Simulation summary

| Crystal | Symmetry | System | Functional | Remark | Result |
|---|---|---|---|---|---|
| Ca2MgPt2 | Immm, orthorhombic | - | r2SCAN+SOC | not checked against measurements | G/A (ballistic) across (111) 0.506 ×10¹⁵ S/m²; direction-averaged specific Sharvin conductance 0.477 ×10¹⁵ S/m² |
| NbTe4 | P4/mcc | r2SCAN structure | r2SCAN | without dispersion, so weakly bound layers or chains may lie too far apart | G/A (ballistic) across (001) 0.251 ×10¹⁵ S/m²; G/A (ballistic) across (100) 0.115 ×10¹⁵ S/m²; G/A (ballistic) across (110) 0.116 ×10¹⁵ S/m²; G/A (ballistic) across (101) 0.204 ×10¹⁵ S/m²; G/A (ballistic) across (111) 0.179 ×10¹⁵ S/m² |
| rutile PtO2 | - | r2SCAN-relaxed structure | LAK | it has a gap, or nearly one, in some functional, so may be no metal; the lattice has imaginary phonons at 295 K in one or more functionals | G/A (ballistic) across (001) 0.116 ×10¹⁵ S/m²; G/A (ballistic) across (100) 0.120 ×10¹⁵ S/m²; G/A (ballistic) across (110) 0.113 ×10¹⁵ S/m²; G/A (ballistic) across (101) 0.118 ×10¹⁵ S/m²; G/A (ballistic) across (111) 0.118 ×10¹⁵ S/m² |
| Mo3CoB3 | Cmcm, orthorhombic | crystal structure from r²SCAN, cell edges a, b, c in order of increasing length | LAK | - | G/A (ballistic) across (001) 0.528 ×10¹⁵ S/m²; G/A (ballistic) across (100) 0.508 ×10¹⁵ S/m²; G/A (ballistic) across (010) 0.379 ×10¹⁵ S/m²; G/A (ballistic) across (110) 0.500 ×10¹⁵ S/m²; G/A (ballistic) across (101) 0.511 ×10¹⁵ S/m²; G/A (ballistic) across (011) 0.457 ×10¹⁵ S/m² |
| Y2CdGe2 | P4/mbm, tetragonal | r2SCAN-relaxed structure | PBEsol | - | G/A (ballistic) across (001) 0.298 ×10¹⁵ S/m²; G/A (ballistic) across (100) 0.221 ×10¹⁵ S/m²; G/A (ballistic) across (110) 0.222 ×10¹⁵ S/m²; G/A (ballistic) across (101) 0.295 ×10¹⁵ S/m²; G/A (ballistic) across (111) 0.289 ×10¹⁵ S/m² |
| A15 Nb3Al | Pm-3n | - | r2SCAN | not checked against measurements; the lattice has imaginary phonons at 295 K in one or more functionals | G/A (ballistic) across (001) 0.944 ×10¹⁵ S/m²; G/A (ballistic) across (110) 1.00 ×10¹⁵ S/m²; G/A (ballistic) across (111) 1.02 ×10¹⁵ S/m²; direction-averaged specific Sharvin conductance 0.995 ×10¹⁵ S/m² |
| Al2NiSc | Cmcm, orthorhombic | - | r2SCAN | not checked against measurements | G/A (ballistic) across (001) 0.349 ×10¹⁵ S/m²; G/A (ballistic) across (100) 0.551 ×10¹⁵ S/m²; G/A (ballistic) across (010) 0.414 ×10¹⁵ S/m²; G/A (ballistic) across (110) 0.558 ×10¹⁵ S/m²; G/A (ballistic) across (101) 0.505 ×10¹⁵ S/m²; G/A (ballistic) across (011) 0.406 ×10¹⁵ S/m² |
| Bi3Se4 | R-3m, rhombohedral | r2SCAN-relaxed structure | PBEsol | without dispersion, so weakly bound layers or chains may lie too far apart | G/A (ballistic) across (0001) 0.111 ×10¹⁵ S/m²; G/A (ballistic) across (10-10) 0.264 ×10¹⁵ S/m²; G/A (ballistic) across (11-20) 0.275 ×10¹⁵ S/m²; G/A (ballistic) across (10-11) 0.262 ×10¹⁵ S/m² |
| Hf2Ni3Si4 | Cmce, orthorhombic | geometry optimized at the r²SCAN level, axis convention a < c < b | r2SCAN | - | G/A (ballistic) across (001) 0.384 ×10¹⁵ S/m²; G/A (ballistic) across (100) 0.452 ×10¹⁵ S/m²; G/A (ballistic) across (010) 0.242 ×10¹⁵ S/m²; G/A (ballistic) across (110) 0.440 ×10¹⁵ S/m²; G/A (ballistic) across (101) 0.429 ×10¹⁵ S/m²; G/A (ballistic) across (011) 0.365 ×10¹⁵ S/m² |
| CsCl-type PdIn | - | - | PBEsol | not checked against measurements | G/A (ballistic) across (001) 0.854 ×10¹⁵ S/m²; G/A (ballistic) across (110) 0.837 ×10¹⁵ S/m²; G/A (ballistic) across (111) 0.864 ×10¹⁵ S/m²; direction-averaged specific Sharvin conductance 0.847 ×10¹⁵ S/m² |
| SrCu2Ge2 | I4/mmm | r2SCAN structure | HSE06 | - | G/A (ballistic) across (001) 0.665 ×10¹⁵ S/m²; G/A (ballistic) across (100) 0.536 ×10¹⁵ S/m²; G/A (ballistic) across (110) 0.529 ×10¹⁵ S/m²; G/A (ballistic) across (101) 0.560 ×10¹⁵ S/m²; G/A (ballistic) across (111) 0.541 ×10¹⁵ S/m² |
| HfVSi | P4/nmm | r2SCAN structure | LAK | - | G/A (ballistic) across (001) 0.297 ×10¹⁵ S/m²; G/A (ballistic) across (100) 0.547 ×10¹⁵ S/m²; G/A (ballistic) across (110) 0.480 ×10¹⁵ S/m²; G/A (ballistic) across (101) 0.502 ×10¹⁵ S/m²; G/A (ballistic) across (111) 0.471 ×10¹⁵ S/m² |
| L21 YAg2In | - | r2SCAN-relaxed structure | HSE06 | - | G/A (ballistic) across (001) 0.420 ×10¹⁵ S/m²; G/A (ballistic) across (110) 0.423 ×10¹⁵ S/m²; G/A (ballistic) across (111) 0.452 ×10¹⁵ S/m² |
| CuAu-type NbIr | - | r2SCAN-relaxed structure | HSE06 | the lattice has imaginary phonons at 295 K in one or more functionals | G/A (ballistic) across (001) 1.09 ×10¹⁵ S/m²; G/A (ballistic) across (100) 1.16 ×10¹⁵ S/m²; G/A (ballistic) across (110) 1.29 ×10¹⁵ S/m²; G/A (ballistic) across (101) 1.25 ×10¹⁵ S/m²; G/A (ballistic) across (111) 1.30 ×10¹⁵ S/m² |
| ZrB12 | Fm-3m, cubic | r2SCAN-relaxed structure | r2SCAN | - | G/A (ballistic) across (001) 0.505 ×10¹⁵ S/m²; G/A (ballistic) across (110) 0.578 ×10¹⁵ S/m²; G/A (ballistic) across (111) 0.598 ×10¹⁵ S/m² |
| half-Heusler ZrNiBi | - | r2SCAN-relaxed structure | r2SCAN+SOC | - | G/A (ballistic) across (001) 0.487 ×10¹⁵ S/m²; G/A (ballistic) across (110) 0.540 ×10¹⁵ S/m²; G/A (ballistic) across (111) 0.566 ×10¹⁵ S/m² |
| MnP-type MoAs | Pnma, orthorhombic | relaxed using the r2SCAN functional, b the shortest axis and c the longest | LAK | - | G/A (ballistic) across (111) 0.392 ×10¹⁵ S/m² |
| ZrPdGe | Pnma, orthorhombic | relaxed using the r2SCAN functional, b the shortest axis and c the longest | PBEsol | its Fermi surface is small, so slight doping could change this greatly | G/A (ballistic) across (001) 0.0416 ×10¹⁵ S/m²; G/A (ballistic) across (100) 0.0411 ×10¹⁵ S/m²; G/A (ballistic) across (010) 0.0556 ×10¹⁵ S/m²; G/A (ballistic) across (110) 0.0541 ×10¹⁵ S/m²; G/A (ballistic) across (101) 0.0418 ×10¹⁵ S/m²; G/A (ballistic) across (011) 0.0534 ×10¹⁵ S/m² |
| LuPtGe | Pnma, orthorhombic | relaxed using the r2SCAN functional, b the shortest axis and c the longest | LAK | - | G/A (ballistic) across (111) 0.480 ×10¹⁵ S/m² |
| NaSn2As2 | R-3m, rhombohedral | r2SCAN-relaxed structure | LAK | without dispersion, so weakly bound layers or chains may lie too far apart | G/A (ballistic) across (0001) 0.146 ×10¹⁵ S/m²; G/A (ballistic) across (10-10) 0.225 ×10¹⁵ S/m²; G/A (ballistic) across (11-20) 0.229 ×10¹⁵ S/m²; G/A (ballistic) across (10-11) 0.221 ×10¹⁵ S/m² |
| YNb6Sn6 | P6/mmm | r2SCAN structure | PBEsol | - | G/A (ballistic) across (0001) 0.123 ×10¹⁵ S/m²; G/A (ballistic) across (10-10) 0.168 ×10¹⁵ S/m²; G/A (ballistic) across (11-20) 0.176 ×10¹⁵ S/m²; G/A (ballistic) across (10-11) 0.163 ×10¹⁵ S/m² |
| Ru2Al3 | I4/mmm, tetragonal | - | HSE06 | not checked against measurements | G/A (ballistic) across (001) 0.289 ×10¹⁵ S/m²; G/A (ballistic) across (100) 0.483 ×10¹⁵ S/m²; G/A (ballistic) across (110) 0.504 ×10¹⁵ S/m²; G/A (ballistic) across (101) 0.476 ×10¹⁵ S/m²; G/A (ballistic) across (111) 0.501 ×10¹⁵ S/m²; direction-averaged specific Sharvin conductance 0.436 ×10¹⁵ S/m² |
| B1 LaSb | - | r2SCAN-relaxed structure | r2SCAN+SOC | without dispersion, so weakly bound layers or chains may lie too far apart; its Fermi surface is small, so slight doping could change this greatly | G/A (ballistic) across (001) 0.0397 ×10¹⁵ S/m²; G/A (ballistic) across (110) 0.0404 ×10¹⁵ S/m²; G/A (ballistic) across (111) 0.0413 ×10¹⁵ S/m² |
| Ir3Ge7 | Im-3m, cubic | r2SCAN-relaxed structure | HSE06 | its Fermi surface is small, so slight doping could change this greatly | G/A (ballistic) across (001) 0.0177 ×10¹⁵ S/m²; G/A (ballistic) across (110) 0.0174 ×10¹⁵ S/m²; G/A (ballistic) across (111) 0.0174 ×10¹⁵ S/m² |